{"compound": "triclinic ScSb3Se6", "space_group": "P1", "system": "neutral scandium antisite on the antimony site (site 3 of 3), 30 atoms/cell", "method": "rVV10", "average outward displacement of the defect's nearest neighbors [Å]": -0.168, "greatest distance moved by any host atom [Å]": 0.222}
{"compound": "HfZr3Ti4N4", "space_group": "Pm", "system": "neutral N vacancy (next to 5 Ti and 1 Zr), 24-atom cell", "method": "r2SCAN", "average outward displacement of the defect's nearest neighbors [Å]": 0.072, "greatest distance moved by any host atom [Å]": 0.133}
{"compound": "orthorhombic Sc5BiTe4", "space_group": "Immm", "system": "neutral scandium vacancy (site 3 of 3), 30 atoms/cell", "method": "r2SCAN", "average outward displacement of the defect's nearest neighbors [Å]": -0.019, "greatest distance moved by any host atom [Å]": 0.038}
{"compound": "monoclinic Sc2AlNbO7", "space_group": "Cm", "system": "neutral oxygen vacancy (site 4 of 5), 33 atoms/cell", "method": "HSE06", "average outward displacement of the defect's nearest neighbors [Å]": -0.012, "greatest distance moved by any host atom [Å]": 0.188}
{"compound": "tetragonal CaAg2Zn2", "space_group": "I4/mmm", "system": "neutral zinc vacancy, 25 atoms/cell", "method": "r2SCAN", "average outward displacement of the defect's nearest neighbors [Å]": -0.073, "greatest distance moved by any host atom [Å]": 0.096}
{"compound": "monoclinic Cs2TaF2Br4", "space_group": "C2/m", "system": "neutral fluorine vacancy, 36 atoms/cell", "method": "r2SCAN", "average outward displacement of the defect's nearest neighbors [Å]": 0.605, "greatest distance moved by any host atom [Å]": 0.609}
{"compound": "La4Te7", "space_group": "Cmm2", "system": "neutral Te vacancy (5-fold site), 33-atom cell", "method": "r2SCAN", "average outward displacement of the defect's nearest neighbors [Å]": 0.197, "greatest distance moved by any host atom [Å]": 0.296}
{"compound": "triclinic Y4Ni2InSn4", "space_group": "P-1", "system": "neutral tin vacancy (3-fold site), 33 atoms/cell", "method": "r2SCAN", "average outward displacement of the defect's nearest neighbors [Å]": -0.471, "greatest distance moved by any host atom [Å]": 0.928}
{"compound": "La2PdSi3", "space_group": "P6/mmm", "system": "neutral Pd vacancy, 24-atom cell", "method": "r2SCAN", "average outward displacement of the defect's nearest neighbors [Å]": -0.004, "greatest distance moved by any host atom [Å]": 0.029}
{"compound": "Y3Zn4Ga4", "space_group": "C2/m", "system": "neutral Zn vacancy, 33-atom cell", "method": "r2SCAN", "average outward displacement of the defect's nearest neighbors [Å]": -0.252, "greatest distance moved by any host atom [Å]": 1.324}
{"compound": "CaAuZnGa2", "space_group": "Imm2", "system": "neutral Ca-on-Ga antisite (4-fold site), 25-atom cell", "method": "r2SCAN", "average outward displacement of the defect's nearest neighbors [Å]": 0.180, "greatest distance moved by any host atom [Å]": 0.298}
{"compound": "monoclinic Ga5AlAs5Sb", "space_group": "Pm", "system": "neutral aluminum antisite on the gallium site (site 1 of 5), 24 atoms/cell", "method": "r2SCAN", "average outward displacement of the defect's nearest neighbors [Å]": 0.000, "greatest distance moved by any host atom [Å]": 0.011}
{"compound": "cubic BaPdP", "space_group": "P2_13", "system": "neutral palladium antisite on the phosphorus site, 24 atoms/cell", "method": "r2SCAN", "average outward displacement of the defect's nearest neighbors [Å]": 0.308, "greatest distance moved by any host atom [Å]": 0.309}
{"compound": "orthorhombic Sc5TiRu6", "space_group": "Cmmm", "system": "neutral ruthenium vacancy (next to 6 Ru, 7 Sc and 1 Ti), 36 atoms/cell", "method": "r2SCAN", "average outward displacement of the defect's nearest neighbors [Å]": 0.007, "greatest distance moved by any host atom [Å]": 0.137}
{"compound": "cubic Mg2ScZn", "space_group": "F-43m", "system": "neutral magnesium vacancy (next to 4 Mg and 4 Zn), 32 atoms/cell", "method": "r2SCAN", "average outward displacement of the defect's nearest neighbors [Å]": -0.399, "greatest distance moved by any host atom [Å]": 0.800}
{"compound": "rhombohedral IrCoNi2Al4", "space_group": "R-3m", "system": "neutral iridium vacancy, 32 atoms/cell", "method": "r2SCAN", "remark": "doubtful: the result may have an error that comes from the set-up or the analysis", "average outward displacement of the defect's nearest neighbors [Å]": -0.033}
{"compound": "tetragonal Ru4Zn2GaGe", "space_group": "P4/mmm", "system": "neutral germanium antisite on the ruthenium site, 32 atoms/cell", "method": "r2SCAN", "average outward displacement of the defect's nearest neighbors [Å]": 0.101, "greatest distance moved by any host atom [Å]": 0.182}
{"compound": "triclinic Y2Cu2P3", "space_group": "P-1", "system": "neutral phosphorus vacancy (4-fold site), 28 atoms/cell", "method": "r2SCAN", "average outward displacement of the defect's nearest neighbors [Å]": -0.075, "greatest distance moved by any host atom [Å]": 0.261}
{"compound": "tetragonal CaRu2P2", "space_group": "I4/mmm", "system": "neutral ruthenium vacancy, 25 atoms/cell", "method": "r2SCAN", "average outward displacement of the defect's nearest neighbors [Å]": -0.077, "greatest distance moved by any host atom [Å]": 0.103}
{"compound": "tetragonal ScRhAu2", "space_group": "P4/mmm", "system": "neutral rhodium vacancy, 32 atoms/cell", "method": "r2SCAN", "average outward displacement of the defect's nearest neighbors [Å]": 0.010, "greatest distance moved by any host atom [Å]": 0.082}
{"compound": "MgZnO2", "space_group": "C222", "system": "neutral Mg vacancy (site 2 of 2), 24-atom cell", "method": "HSE06", "average outward displacement of the defect's nearest neighbors [Å]": 0.324, "greatest distance moved by any host atom [Å]": 0.352}
{"compound": "rhombohedral SnGe6", "space_group": "R-3m", "system": "neutral germanium vacancy (site 3 of 6), 42 atoms/cell", "method": "r2SCAN", "average outward displacement of the defect's nearest neighbors [Å]": -0.252, "greatest distance moved by any host atom [Å]": 0.382}
{"compound": "Ca4Sn3GeN8", "space_group": "R-3m", "system": "neutral N vacancy (next to 3 Ca and 3 Sn), 32-atom cell", "method": "r2SCAN", "average outward displacement of the defect's nearest neighbors [Å]": 0.002, "greatest distance moved by any host atom [Å]": 0.050}
{"compound": "monoclinic TiSn2PtS8", "space_group": "P2/m", "system": "neutral sulfur antisite on the tin site (site 1 of 2), 24 atoms/cell", "method": "r²SCAN+D3(BJ)", "average outward displacement of the defect's nearest neighbors [Å]": -0.086, "greatest distance moved by any host atom [Å]": 0.096}
{"compound": "cubic Nb3Zn", "space_group": "Pm-3n", "system": "neutral niobium vacancy, 32 atoms/cell", "method": "r2SCAN", "average outward displacement of the defect's nearest neighbors [Å]": -0.009, "greatest distance moved by any host atom [Å]": 0.194}
{"compound": "InGa6P3As4", "space_group": "P1", "system": "neutral P-on-As antisite (site 4 of 4), 28-atom cell", "method": "r2SCAN", "average outward displacement of the defect's nearest neighbors [Å]": -0.061, "greatest distance moved by any host atom [Å]": 0.064}
{"compound": "monoclinic In6PAs2Sb3", "space_group": "Cm", "system": "neutral arsenic vacancy (site 2 of 2), 24 atoms/cell", "method": "r2SCAN", "average outward displacement of the defect's nearest neighbors [Å]": -0.156, "greatest distance moved by any host atom [Å]": 0.927}
{"compound": "trigonal Ti3Ta3C4Si2", "space_group": "P-3m1", "system": "neutral silicon vacancy, 48 atoms/cell", "method": "r2SCAN", "average outward displacement of the defect's nearest neighbors [Å]": 0.002, "greatest distance moved by any host atom [Å]": 0.108}
{"compound": "tetragonal La2Pd2PAsO2", "space_group": "P4mm", "system": "neutral arsenic antisite on the phosphorus site, 32 atoms/cell", "method": "r2SCAN", "average outward displacement of the defect's nearest neighbors [Å]": 0.060, "greatest distance moved by any host atom [Å]": 0.075}
{"compound": "orthorhombic YPtSi", "space_group": "Pnma", "system": "neutral platinum antisite on the silicon site, 24 atoms/cell", "method": "r2SCAN", "average outward displacement of the defect's nearest neighbors [Å]": 0.026, "greatest distance moved by any host atom [Å]": 0.215}
{"compound": "orthorhombic Pd7BiAs2", "space_group": "Fmmm", "system": "neutral palladium vacancy (10-fold site), 30 atoms/cell", "method": "r2SCAN", "average outward displacement of the defect's nearest neighbors [Å]": -0.021, "greatest distance moved by any host atom [Å]": 0.070}
{"compound": "cubic Na16Ba6N", "space_group": "Im-3m", "system": "neutral barium vacancy, 46 atoms/cell", "method": "r2SCAN", "average outward displacement of the defect's nearest neighbors [Å]": 0.419, "greatest distance moved by any host atom [Å]": 0.419}